Calculated properties

- ZnLaPO (P4/nmm), (100) face, 8.0 Å thick layer: r²SCAN surface energy 0.97 J/m2
- Zn$_{2}$RuZr$_{3}$ (P$\bar{3}$m1), neutral boron in an interstitial position, relative to the pure elements, supercell of 36 atoms: r2SCAN+SOC (remark: doubtful: it includes the strain energy of another functional's geometry) formation energy 0.00 eV
- ZrSc$_{3}$ (P$\bar{6}$m2), hafnium dopant on a zirconium site, on 1 of 9 sublattice sites: HSE (remark: doubtful: it includes the strain energy of another functional's geometry) substitution energy 0.00 eV
- Al$_{2}$ZnAu$_{2}$ (Pmmn), (100) face, 10.7 Å thick layer: r2SCAN+rVV10+SOC calculated band gap 0.00 eV